DFT results

[r²SCAN] TlNi3S3 [P63/m]: bulk modulus = 38 GPa
[r2SCAN+rVV10] Nd2SiS [Cmcm], (010) surface: surface energy σ = 0.79 J/m^2
[r²SCAN] Sn2GeSi [I-42d]: density = 5.02 g/cc, decomposition energy (negative if stable) = 91 meV atom⁻¹, cohesive energy (E_coh) = 3.68 eV/atom
[HSE06] orthorhombic germanium(II) sulfide: calculated band gap Eg = 1.61 eV; vs measured: band gap = 1.65 eV (orthorhombic, direct)
[HSE06, as a correction to r2SCAN+rVV10] GeTe2 (germanium ditelluride) [Fdd2], (010) surface plane: IP (HSE06) = 5.55 eV, electron affinity (EA) from the HSE06 hybrid functional = 4.27 eV
[r2SCAN+rVV10] HfZr4O (201) surface [C2/c]: surface energy σ = 2.17 J/m^2
[BEEF-vdW, on RPBE's structures] Hf5Si3 (0001) surface [P63/mcm]: adsorption energy ΔE_H calculated with the BEEF-vdW functional = -1.38 eV
[r²SCAN] Fe5Al2Si [I4/mmm]: volume per atom = 11.9 Å³/atom
[r²SCAN] InGeTe3 (10-13) surface [P-31m]: surface energy σ = 0.12 J/m^2
[RPBE] bcc Fe [Im-3m], (110) surface, slab: large: COOH adsorption energy (RPBE) = -0.95 eV, HCOO adsorption energy (RPBE) = -1.31 eV, difference in adsorption energies ΔΔE_ads(COOH − HCOO) at the RPBE level = 0.356 eV
[the study of a defect (r2SCAN+rVV10, against HSE06's band edges)] AgMg2GaTe4 [I-42m], Se interstitial: E_f(defect) at EF = (EV + EC)/2 for the most favorable chemical potentials = 1.86 eV, midgap interstitial formation energy E_form relative to the elemental phase = 0.89 eV
[r2SCAN+rVV10] MgZnSi2As4 [I-4]: bulk modulus = 73 GPa